Within transition-state theory on ωB97M-V//r2SCAN+rVV10, the reaction Si2H6(g) → SiH3* + SiH3* (dissociative adsorption) at two atoms of one trimer (bare As and bare As) on clean GaAs(111)B-2×2 (1.66 nm² cell) (remark: r2SCAN+rVV10 missed its lab check on barriers) is found to have a base-10 logarithm of the per-site rate (s⁻¹, per free site) of barrier crossing from the gas at 1 Torr and 400 °C of -11.9, a base-10 logarithm of the per-site rate (s⁻¹, per free site) of barrier crossing from the gas at 1 Torr and 550 °C of -9.2, a base-10 logarithm of the per-site rate (s⁻¹, per free site) of barrier crossing from the gas at 1 Torr and 700 °C of -7.4, a log10 k (s⁻¹) for barrier crossing from the adsorbed state, 400 °C of -5.0, a log10 k (s⁻¹) for barrier crossing from the adsorbed state, 550 °C of -1.8 and a log10 k (s⁻¹) for barrier crossing from the adsorbed state, 700 °C of 0.5.
Within RPBE//rev-vdW-DF2, AlI3 adsorbed on the mixed aluminum/cobalt-terminated (110) face of CoAl already covered with 3.3 PF3 species per square nanometer (0.91 nm² cell) (remark: the same calculation in rev-vdW-DF2 missed its lab check on clean surfaces; an adsorbed state may be short-lived; an adsorbate has partly split; it may split as it lands; a ligand has nearly left the adsorbed molecule) is found to have an adsorption energy difference from the bare surface (positive if weaker) of 2.11 eV.
Within r2SCAN+rVV10, a (110)-oriented SrTiO3/SrHfO3 perovskite superlattice (2 and 2 cation planes in turn, stress-free, space group Pc, pseudocubic axes a ≤ b) (remark: not checked against measurements) is found to have a length of lattice vector a of 3.984 angstrom, a cell parameter along the b axis of 3.984 angstrom, a lattice parameter c of 4.027 angstrom, a volume per formula unit of 63.91 Å³, an avg. ∠M–X–M (X = anion linking MX₆ octahedra) of 162.9 deg and a maximum lattice angle deviation from 90° of 0.1 deg.
The band of the Si-O stretch of OH bonded to Si (the higher in wavenumber of 2 such; one mode per cell) at the reacting site after the step Zn-O-H* + Hf(NMe2)4 → Zn-O-Hf(NMe2)3* + HNMe2 (earlier: ZnMe2 binds at O-H and loses Me as CH4, then H2O replaces the grafted group's Me with OH, releasing CH4) on low-cristobalite SiO2(101) (single-silanol coverage: 4.9 nm⁻²) (1.6 nm² cell) was studied in rev-vdW-DF2 (remark: such values missed their lab check in r2SCAN+rVV10; the product may have lower forms), where its harmonic frequency equals 960 cm-1.
gaseous As(NH2)(NHtBu)2⁺ (doublet, cation of: aminobis(tert-butylamino)arsine) was studied in ωB97X-D3(BJ), where its ZPE equals 8.311 eV.
An O atom (bonded to 1 In and 3 Zn at 1.90 to 2.11 Å) in amorphous mixed oxide of indium, gallium and zinc in the atomic proportions 2:1:3 (defect-free, quenched sample 6) was studied in LAK on r2SCAN geometries (remark: such values missed their lab check; a learned potential made the glass), where its ¹⁷O NMR quadrupolar coupling parameter C_Q equals -2.84 MHz.
AlH(CH3)2* dissociation to Al(CH3)2* and H* on the Al/Rh-terminated RhAl(110) surface at a preadsorbed Al coverage of 15.8 nm⁻² (1.01 nm² cell) was studied in harmonic transition-state theory on RPBE//rev-vdW-DF2 (remark: the surface itself rearranges), where its log₁₀ of the forward rate constant kf (s⁻¹) at 200 °C equals 10.3, its log₁₀ of the forward rate constant kf (s⁻¹) at 300 °C equals 10.9, its log₁₀ of the forward rate constant kf (s⁻¹) at 400 °C equals 11.2, its log10 kb (s⁻¹ per site, unit coverages) at 300 °C equals 12.5 and its reactive sticking coefficient at 300 °C (log10) equals -0.2.
Within binary-encounter-Bethe (BEB) theory on G0W0 levels//ωB97X-D3(BJ), gaseous SbBr2 (name: antimony dibromide) (remark: not checked against measurements) is found to have an electron energy E_max at peak ionization cross section of 56 eV.